We ran r2SCAN+rVV10 + harmonic transition-state theory on an O vacancy near the interface of amorphous SiO2 on one-layer MoS2 (3.2 Å into the amorphous SiO2 from interface 1, total charge 0, reaction: Si-Si + H2O → Si-OH + H-Si) (remark: one path at one site in one model; an end point may not be fully relaxed; may include a change elsewhere in the stack; only H's modes are counted, with one too many at the saddle; no tunnelling; not checked against measurements) and found that its ratio of reverse rate constants for H and D, k_r(H)/k_r(D), at 125 °C is 0.9 and its ratio of reverse rate constants for H and D, k_r(H)/k_r(D), at 400 °C is 0.9.